When Pt4Ni5PdCu2 (space group I4mm) is calculated with GGA-PBEsol, the net magnetization is 0.35 Bohr magnetons per atom.

When the (110) facet of FeCrNbTa (space group P4mm, no. 99) (6.5 Å film) is calculated with HISS, the net magnetization is 0.69 Bohr magnetons per atom.

We ran r²SCAN on Ni2PtFe (space group I-4m2, no. 119) and found that its net magnetization is 1.25 Bohr magnetons per atom.

When MnLiAgAsTe4 (space group I-4, no. 82) is calculated with HSE, the net magnetization is 0.50 Bohr magnetons per atom.

When the (110) facet of CoSc (space group Pm-3m, no. 221) (13.0 Å film) is calculated with HSE03, the net magnetization is 0.40 Bohr magnetons per atom.

We ran DFT-LDA on Zr3MoVRuSi3 (space group Pm) and found that its net magnetization is 0.00 Bohr magnetons per atom.

When the (11-20) facet of Eu2PI (space group R-3m, no. 166) (4.3 Å film) is calculated with r²SCAN, the net magnetization is 3.50 Bohr magnetons per atom.

We ran r²SCAN on a thin (100)-oriented layer of ZnAuNi2 (about 8 Å thick (on the ordered crystal's own axes), with Cu for the outermost Au) and found that its net magnetization is 0.16 Bohr magnetons per atom.

We ran r²SCAN on the (11-20) facet of NiCo2Rh (space group P3m1, no. 156) (3.8 Å film) and found that its net magnetization is 1.44 Bohr magnetons per atom.

We ran GAM on the (100) facet of MnCoCaGe2 (space group I-4m2, no. 119) (3.9 Å film) and found that its net magnetization is 0.93 Bohr magnetons per atom.

We ran GGA-PBEsol on Pr2Fe2O3Se2 (space group I4/mmm) and found that its net magnetization is 1.19 Bohr magnetons per atom.

When a thin (010)-oriented layer of VMoW2O8 (about 10 Å thick (on the ordered crystal's own axes)) is calculated with GGA-PBEsol (remark: doubtful), the net magnetization is 0.01 Bohr magnetons per atom.

We ran HSE on MoWNi8 (space group P2/m) (remark: doubtful: the cell isn't fully relaxed) and found that its net magnetization is 0.66 Bohr magnetons per atom.

When the (110) surface of Mn2CoZn (space group F-43m) (6.0 Å film) is calculated with r²SCAN, the net magnetization is 2.11 Bohr magnetons per atom.

We ran rev-vdW-DF2 on the (111) surface of Co3Ni (space group Pm-3m) (4.0 Å film) (remark: doubtful) and found that its net magnetization is 1.40 Bohr magnetons per atom.

We ran HISS on a thin (11-20)-oriented layer of V3PO7 (about 8 Å thick (on the ordered crystal's own axes), with Mn for the outermost V) and found that its net magnetization is 0.73 Bohr magnetons per atom.

When B2 NiMn (space group Pm-3m) is calculated with DFT-LDA, the net magnetization is 2.14 Bohr magnetons per atom.

When the (010) surface of Ca2MnO4 (space group Pbam) (4.6 Å film) is calculated with PBEsol+U, the net magnetization is 0.43 Bohr magnetons per atom.

We ran GGA-PBEsol on the (100) facet of NiNaO2 (space group Pmmn, no. 59) (5.6 Å film) and found that its net magnetization is 0.39 Bohr magnetons per atom.

When FeAlY2I2 (space group Cm, no. 8) is calculated with r2SCAN+D3(BJ), the net magnetization is 0.21 Bohr magnetons per atom.

When the (111) facet of L12 GaPu3 (10.3 Å film) is calculated with GGA-PBEsol (remark: not the ground state; doubtful), the net magnetization is 4.24 Bohr magnetons per atom.

When the (110) facet of Ni4PtFe4Mn (space group P4mm, no. 99) (5.4 Å film) is calculated with r²SCAN, the net magnetization is 1.99 Bohr magnetons per atom.

When the (110) surface of MgSc3Fe2 (space group P4/mmm) (6.6 Å film) is calculated with r²SCAN, the net magnetization is 0.50 Bohr magnetons per atom.

When VTiO4 (space group I41md, no. 109) is calculated with r²SCAN, the net magnetization is 0.17 Bohr magnetons per atom.